Compound	System	Method	Remark	Result
amorphous HfO2 with 6.7 OH per nm², then modified (added HF: 0.8 per nm²)	recoil ejection of F from the surface, F atom 0.48 Å below the topmost atom, with 1 F-Hf bond to the surface, 8.904 eV recoil along the outward surface normal, 1.19 nm² cell, 0 K, single trajectory	r²SCAN molecular dynamics	the fragment may still share charge with the slab where its flight was stopped; a learned potential made the glass	instantaneous E_k of F in the surface-normal direction at 48.78 fs 3.36 eV; instantaneous E_k of F in the surface-normal direction at 57.78 fs 3.09 eV
Si(110), with one H on each top Si atom, then modified (H replaced by F: 9.6 per nm²)	recoil ejection of F from the surface, kick along the outward normal to the F atom, which has 1 F-Si bond to the surface and lies 0.05 Å below the highest atom, 1.25 nm² cell at 0 K, one trajectory after a recoil of 7.238 eV	r²SCAN molecular dynamics	-	instantaneous E_k of F in the surface-normal direction at 6.52 fs 5.75 eV; instantaneous E_k of F in the surface-normal direction at 14.16 fs 3.78 eV; instantaneous E_k of F in the surface-normal direction at 23.58 fs 2.26 eV; instantaneous E_k of F in the surface-normal direction at 35.4 fs 1.33 eV; instantaneous E_k of F in the surface-normal direction at 49.9 fs 0.82 eV; instantaneous E_k of F in the surface-normal direction at 70.04 fs 0.54 eV